Calculations on N on O's site next to interstitial H in α-quartz SiO2 (P3221) (charge 0, C1 symmetry, local vibrational mode: the highest of 3, mainly a stretch of N-H) with r2SCAN yield a harmonic vibrational frequency of 3494 cm⁻¹, an ω_harm (defect H → D) of 2551 cm⁻¹ and a harmonic LVM frequency (defect nitrogen as ¹⁵N instead of ¹⁴N) of 3486 cm⁻¹.

Calculations on a pair made of a F interstitial defect and a substitutional Bi atom in diamond cubic Si (charge 0, C3v symmetry, local vibrational mode: the only one, mainly a stretch of Si-F) with PBEsol at r2SCAN's lattice yield a vibrational wavenumber in the harmonic approximation using a cell with 64 sites and a single k point of 539 cm⁻¹.